DFT-PBEsol run on BaZrO₃ perovskite with 2 Nd on Ba sites and 1 barium vacancy per 8 f.u., lowest arrangement found, stress-free, space group Pmm2, pseudocubic axes a ≤ b ≤ c (remark: not checked against measurements) finished: unit cell parameter a = 4.131 Å, b-axis lattice constant = 4.131 Å, length of lattice vector c = 4.139 Å, cell volume divided by the number of formula units = 70.63 Å3, mean bridging-anion bond angle between neighbouring octahedra = 162.5 deg
DFT (LDA) run on rock-salt MgO with 2 Nb and 6 Li on Mg sites in a 16-formula-unit supercell, lowest arrangement found, stress-free, space group Fmmm, pseudocubic axes a ≤ b ≤ c (remark: not checked against measurements) finished: unit cell parameter a = 4.099 Å, b-axis lattice constant = 4.193 Å, length of lattice vector c = 4.193 Å, cell volume divided by the number of formula units = 18.02 Å3, maximum deviation from 90° of the angles between lattice vectors = 0.3 deg
DFT-r2SCAN run on layered hexagonal (held flat) ZnO with Be on 25% of the cation sites, clamped to the wurtzite phase's (0001) plane at +3% biaxial strain, one quasi-random Zn36Be12O48 cell (remark: not checked against measurements) finished: a lattice parameter = 3.190 Å, unit-cell dimension along the c axis = 4.740 Å
r2SCAN+rVV10 run on perovskite SrZrO3 with 1 Ga for Zr and 1 F for O in 8 formula units, lowest arrangement found, stress-free, space group P1, pseudocubic axes a ≤ b ≤ c (remark: not checked against measurements) finished: unit cell parameter a = 4.070 Å, b-axis lattice constant = 4.072 Å, length of lattice vector c = 4.096 Å, cell volume divided by the number of formula units = 67.88 Å3, mean bridging-anion bond angle between neighbouring octahedra = 156.8 deg, maximum deviation from 90° of the angles between lattice vectors = 0.2 deg